compound, symmetry, case, method, remark, result
indium(I) selenide, P6_3/mmc, "(0001) surface, 16.9 Å thin film", r2SCAN, -, theoretical bandgap energy 0.00 eV
TiTa, Cmmm, "(100) surface, 9.3 Å film", r2SCAN, "doubtful: the cells may differ in a second way, such as a distortion that only some of them made, so their differences needn't come from the stated change", density of electronic states g(E) within roughly 0.2 eV on either side of the Fermi level 1.537 states/eV per atom
ordered Sn4BiAs0.5P1.5, Pm, -, HSE06, -, density of electronic states g(E) within roughly 0.4 eV on either side of the Fermi level 0.338 states/eV per atom
Cd2OS, Pnma, -, r2SCAN, -, cell length a 5.914 Å; b-axis length 3.707 Å; unit cell dimension c 13.82 Å
titanium(II) sulfide, P-6m2, "Au replacing Ti, 1 out of 18", HSE06, doubtful: it includes the strain energy of another functional's geometry, substitution energy E_sub 5.09 eV
HfPd3Al2, P-3m1, "(10-10) surface, 11.5 Å film", N12, doubtful: it includes the strain energy of another functional's geometry, surface energy 1.84 J m⁻²
ordered Ba0.5Sr0.5ZnSi0.5Sn0.5, P3m1, "neutral Zn-on-Sn antisite defect, 24-site supercell, all Δμ = 0 relative to the elemental phases", PBEsol, -, formation energy E_f 1.29 eV
ordered Rb0.5Li0.5HBr2, I222, -, revM06, -, cell volume per atom 26.7 Å^3/atom
La2IrPd, P2_1/m, "(0 1 0) surface, 4.4 Å thin film", PBEsol, -, density of electronic states g(E) within roughly 0.2 eV on either side of the Fermi level 0.679 states/eV per atom
LaPd4Ge2, P42/mnm, "(001) surface, 3.9 Å film", HSE06, -, work function 4.05 eV
V4GeSiN2, P-6m2, "(11-20) surface, 7.3 Å film", HSE12s, doubtful: it includes the strain energy of another functional's geometry, surface energy 1.90 J m⁻²
RuNiCuAl2, I4mm, "(1 0 0) surface, 7.4 Å thin film", HSE06, -, work function 3.95 eV
VPt3S2Se6, -, "Rh replacing Pt (site 3 of 3) in a sheet, dopant: Rh, 16.7%", HISS, -, theoretical maximum gap around the Fermi energy 0.645 eV; theoretical highest occupied to lowest unoccupied eigenvalue gap 0.645 eV; M_tot per cell 1 μ_B; maximum local spin moment 1.274 μ_B
Ni11AgZnSb3, P4mm, -, r2SCAN+rVV10, -, density of electronic states g(E) within roughly 0.4 eV on either side of the Fermi level 0.735 states/eV per atom
HfZr2Ti4N7, R3m, "Pb replacing Ti (site 1 of 4), dopant: Pb, 25%", r2SCAN, -, density of electronic states g(E) within roughly 0.4 eV on either side of the Fermi level 0.270 states/eV per atom
ordered Rb1.5K0.5AuSb, Pm, "neutral Rb vacancy (site 3 of 3), 32-atom supercell", DD-r2SCANH, "doubtful: the k-mesh, or the interpolation on it, may be too coarse", theoretical maximum gap around the Fermi energy 1.355 eV
Pb5CdS6, C2/m, "(0 1 0) surface, 12.3 Å thin film", HSE06, -, "theoretical direct gap E_g,dir 2.002 eV"
In6GaAlP8, R3m, "neutral P vacancy (site 4 of 8), 48-atom cell", PBEsol, doubtful, M_tot per cell 0.500 μ_B; maximum local spin moment 0.052 μ_B
Ca3Hf2TaN6, C2/m, "(1 0 0) surface, 20.8 Å thin film", HSE06, doubtful: it includes the strain energy of another functional's geometry, surface energy 1.09 J m⁻²
MnPd3Al4, P4/mmm, "(1 1 0) surface, 6.3 Å thin film", HSE12, -, magnetic moment 0.47 Bohr magnetons per atom
Zr6GeSb2, P31m, "neutral Zr-on-Sb antisite defect, 27-site supercell, all Δμ = 0 relative to the elemental phases", HSE06, doubtful: it includes the strain energy of another functional's geometry, formation energy E_f 4.30 eV
CoAl2TeO8, Cmmm, "(1 0 0) surface, 9.2 Å thin film", r2SCAN, -, density of electronic states g(E) within roughly 0.2 eV on either side of the Fermi level 0.232 states/eV per atom; spin polarization ratio near the Fermi energy -100 %; maximum local spin moment 2.741 μ_B
TiIrCoAl, P4mm, "(1 1 0) surface, 4.3 Å thin film", PBEsol, -, density of electronic states g(E) within roughly 0.2 eV on either side of the Fermi level 0.748 states/eV per atom
AgCo2NiF8, -, "(010)-oriented slab, ca. 10 Å thick, in the ordered crystal's own setting", HISS, not the ground state, magnetic moment 0.75 Bohr magnetons per atom
TiTaWAl, P4mm, -, optB88-vdW, -, density of electronic states g(E) within roughly 0.2 eV on either side of the Fermi level 0.568 states/eV per atom; average electron speed at the Fermi level 2.908 10⁵ m/s
Sc4Al4SO11, P1, pair arrangement: intermediate, r2SCAN+D3(BJ), -, pairwise interaction energy ΔE_int (positive = repulsive) -0.678 eV
Sr2IrCuO6, I4/m, "(1 0 0) surface, 10.6 Å thin film", PBEsol, not the ground state, density of electronic states g(E) within roughly 0.2 eV on either side of the Fermi level 0.364 states/eV per atom; spin polarization ratio near the Fermi energy 7.62 %; maximum local spin moment 0.896 μ_B
ordered InP0.6As0.4, C2, -, r2SCAN, -, smallest interatomic separation 2.561 Å
YGe, Pnma, -, AM05, -, density of electronic states g(E) within roughly 0.4 eV on either side of the Fermi level 0.497 states/eV per atom
Fe5CoPt2, I4/mmm, "neutral Co vacancy, 32-atom cell", PBEsol, -, density of electronic states g(E) within roughly 0.4 eV on either side of the Fermi level 1.166 states/eV per atom; spin polarization ratio near the Fermi energy -28.21 %; M_tot per cell 59.82 μ_B; maximum local spin moment 2.703 μ_B
ScPt2Zn, I-4m2, -, PBEsol, -, lowest optical phonon frequency at Γ (imaginary shown as negative) 98.96 cm^-1
ordered Hf0.25Zr0.75SSe, P1, "Bi replacing S (site 2 of 4), 1 out of 8", rVV10, doubtful: it relaxed to a cell whose proportions differ from the given one's by over 8%, theoretical highest occupied to lowest unoccupied eigenvalue gap 0.000 eV